{"formula": "YScInN₃(112̄0)", "sg": "P3m1, #156", "case": "6.7 Å film", "xc": "GGA-PBE", "surface energy [J/m2]": 1.78}
{"formula": "Pt₄Pd(100)", "sg": "C2/m, #12", "case": "12.0 Å film", "xc": "PW91", "remark": "doubtful: it includes the strain energy of another functional's geometry", "surface energy [J/m2]": 1.95}
{"formula": "MoP(112̄0)", "sg": "P6̄m2, #187", "case": "8.0 Å film", "xc": "LDA", "remark": "doubtful: it includes the strain energy of another functional's geometry", "surface energy [J/m2]": 2.86}
{"formula": "WC-type NbN(112̄0)", "case": "4.4 Å film", "xc": "LDA", "remark": "doubtful: it includes the strain energy of another functional's geometry", "surface energy [J/m2]": 3.37}
{"formula": "Ag(0001)", "sg": "R3̄m, #166", "case": "21.0 Å film", "xc": "GGA-PBE", "remark": "doubtful: it includes the strain energy of another functional's geometry", "surface energy [J/m2]": 0.72, "observed": "Ag (Fm-3m): mean surface energy = 1.14 J/m²"}
{"formula": "TaMo₄(0001)", "sg": "R3̄m, #166", "case": "4.6 Å film", "xc": "GGA-PBE", "remark": "doubtful: it includes the strain energy of another functional's geometry", "surface energy [J/m2]": 2.87}
{"formula": "alumotantite (AlTaO₄)", "case": "(010) surface, 5.6 Å film", "xc": "MACE-MPA-0 (machine-learned potential)", "surface energy [J/m2]": 0.67}
{"formula": "L10 AuCu(110)", "case": "8.2 Å film", "xc": "r²SCAN", "remark": "doubtful: it includes the strain energy of another functional's geometry", "surface energy [J/m2]": 1.31}
{"formula": "CoAg(101̄0)", "sg": "P6₃/mmc, #194", "case": "6.9 Å film", "xc": "PET-OMat-S (machine-learned potential)", "remark": "doubtful", "surface energy [J/m2]": 0.77}
{"formula": "Cu2AlN2I", "sg": "I-4m2", "case": "(100) surface, 7.6 Å film", "xc": "PET-OMAD-S (machine-learned potential)", "surface energy [J/m2]": 0.37}
{"formula": "PbSnSTe(100)", "sg": "Pmmn, #59", "case": "4.4 Å film", "xc": "GGA-PBE", "surface energy [J/m2]": 0.14}
{"formula": "K₂Au₃(100)", "sg": "Immm, #71", "case": "9.7 Å film", "xc": "GGA-PBE", "remark": "doubtful: it includes the strain energy of another functional's geometry", "surface energy [J/m2]": 0.33}